- Sr₂PtCu (R3m, no. 160): HSE06 wavenumber of the lowest-lying optical phonon at the Brillouin zone centre (negative if imaginary) 76.64 cm-1
- AgTaO₃ (Pm3̄m, no. 221): r2SCAN+D3(BJ) wavenumber of the lowest-lying optical phonon at the Brillouin zone centre (negative if imaginary) 32.83 cm-1, ε∞ (isotropic average) 5.772, static refractive index n(0) averaged over directions 2.402, linear birefringence (e-ray index minus o-ray index) 0.000
- InSbSe3 (Cmc21), +3% uniaxial strain along [100], other dimensions held: r2SCAN+D3(BJ) wavenumber of the lowest-lying optical phonon at the Brillouin zone centre (negative if imaginary) 34.20 cm-1
- TaNbAsP (Pc), +1.5% biaxial strain in the (010) plane, other dimensions held: r2SCAN wavenumber of the lowest-lying optical phonon at the Brillouin zone centre (negative if imaginary) 115.6 cm-1